{"compound": "surface of dried amorphous SiO2, with exposed Si atoms under strain and 1.4 free OH per square nanometre", "system": "surface Si atom (bonded to 4 O, and to N of the adsorbate; 1.0 Å below the adsorbate-free surface's top heavy atom) beside intact adsorbed HfCp(NMe2)3, adsorbed at a surface density of 0.69 × 10¹⁴ per cm²", "method": "HSE06 ΔSCF on r2SCAN+rVV10 geometries", "remark": "its lab check passed, but had no case like this; one small patch, and a learned potential made the glass; the surface is metastable, as it has a lower form; partly dissociated, with a bond stretched by over 18%", "core-level Si 2p3/2 binding energy (from the vacuum level of the adsorbate-free surface, calibrated to one measured line) [eV]": 108.46, "core-level Si 2p3/2 binding-energy shift (relative to the substrate's own line) [eV]": -0.39}
{"compound": "clean Si(100)-p(2×2) surface with asymmetric dimers", "system": "surface Si atom (bonded to 3 Si, and to Ta of the adsorbate; 0.3 Å below the adsorbate-free surface's top heavy atom) beside intact adsorbed TaF5, adsorbed at a surface density of 0.85 × 10¹⁴ per cm²", "method": "HSE06 ΔSCF on r2SCAN+rVV10 geometries", "remark": "its lab check passed, but had no case like this; partly dissociated, with a bond stretched by over 18%", "core-level Si 2p3/2 binding energy (from the vacuum level of the adsorbate-free surface, calibrated to one measured line) [eV]": 104.08, "core-level Si 2p3/2 binding-energy shift (relative to the substrate's own line) [eV]": -0.21}
{"compound": "amorphous Si3N4 (NH2: 4.3 nm⁻², NH: 4.3 nm⁻²)", "system": "surface Si atom (bonded to 3 N, and to O of the adsorbate; 2.3 Å below the adsorbate-free surface's top heavy atom) beside reacted Mo(CO)6 (turned into C6H2MoNO6 (with NH2 from the slab, on Si)), adsorbed at a surface density of 0.86 × 10¹⁴ per cm²", "method": "HSE06 ΔSCF on r2SCAN+rVV10 geometries", "remark": "its lab check passed, but had no case like this; one small patch, and a learned potential made the glass; the surface is metastable, as it has a lower form; other products may be lower", "core-level Si 2p3/2 binding energy (from the vacuum level of the adsorbate-free surface, calibrated to one measured line) [eV]": 105.51, "core-level Si 2p3/2 binding-energy shift (relative to the substrate's own line) [eV]": 0.24}
{"compound": "clean Si-Co-Si trilayer-terminated CoSi2(111)", "system": "surface Si atom (bonded to 3 Co and Si, and to N of the adsorbate; level with the adsorbate-free surface's top heavy atom) beside intact adsorbed Sn(NMe2)4, adsorbed at a surface density of 0.91 × 10¹⁴ per cm²", "method": "r2SCAN ΔSCF on r2SCAN+rVV10 geometries", "remark": "its lab check passed, but had no case like this; partly dissociated, with a bond stretched by over 18%; at best metastable, as a reacted form is lower", "core-level Si 2p3/2 binding energy (from the Fermi level, calibrated to one measured line) [eV]": 99.34, "core-level Si 2p3/2 binding-energy shift (relative to the substrate's own line) [eV]": -0.05, "initial-state part of the Si 2p3/2 shift (relative to the substrate's own line) [eV]": 0.03, "final-state (screening) part of the Si 2p3/2 shift (relative to the substrate's own line) [eV]": -0.08}
{"compound": "bare NiSi (010) substrate (Pnma axes, b < a, c)", "system": "surface Si atom (bonded to 4 Ni and Si, and to C of the adsorbate; 0.2 Å above the adsorbate-free surface's top heavy atom) beside reacted AlMeCl2 (split into AlCl2 (on Ni and Si) and CH3 (on Si)), adsorbed at a surface density of 0.89 × 10¹⁴ per cm²", "method": "RPBE ΔSCF on r2SCAN+rVV10 geometries", "remark": "its lab check passed, but had no case like this; the thin slab distorts; the surface is metastable, as it has a lower form; other products may be lower", "core-level Si 2p3/2 binding energy (from the Fermi level, calibrated to one measured line) [eV]": 99.25, "core-level Si 2p3/2 binding-energy shift (relative to the substrate's own line) [eV]": -0.43}
{"compound": "Si0.5Ge0.5(100)-(2×1), with one H on each dimer atom", "system": "surface Si atom (bonded to H, Si and Ge, and to C of the adsorbate; 0.1 Å above the adsorbate-free surface's top heavy atom) beside reacted AlMe3 (split into C2H6Al (on Ge) and CH3 (on Si)), coverage 0.82 per nm²", "method": "PBEsol ΔSCF on r2SCAN+rVV10 geometries", "remark": "its lab check passed, but had no case like this; one random arrangement of the alloy; other products may be lower", "core-level Si 2p3/2 binding energy (from the vacuum level of the adsorbate-free surface, calibrated to one measured line) [eV]": 104.67, "core-level Si 2p3/2 binding-energy shift (relative to the substrate's own line) [eV]": 0.59}
{"compound": "bare α-Al2O3 (0001) substrate", "system": "Si atom (in SiH3; bonded to 3 H, and to O of the surface) of reacted SiH3Cl (split into SiH3 (on O) and Cl (on Al)), adsorbed at a surface density of 0.73 × 10¹⁴ per cm²", "method": "r2SCAN ΔSCF on r2SCAN+rVV10 geometries", "remark": "its lab check passed, but had no case like this; other products may be lower", "core-level Si 2p3/2 binding energy (from the vacuum level of the adsorbate-free surface, calibrated to one measured line) [eV]": 106.45}
{"compound": "a-HfO2 functionalized with OH at 6.7 groups/nm²", "system": "Si atom (in Cl5Si2; bonded to 2 Cl and Si, and to O of the surface) of reacted Si2Cl6 (split into Cl5Si2 (on O) and Cl (with no bond to the surface)), adsorbed at a surface density of 0.84 × 10¹⁴ per cm²", "method": "PBEsol ΔSCF on r2SCAN+rVV10 geometries", "remark": "its lab check passed, but had no case like this; one small patch, and a learned potential made the glass; other products may be lower", "core-level Si 2p3/2 binding energy (from the vacuum level of the adsorbate-free surface, calibrated to one measured line) [eV]": 106.73}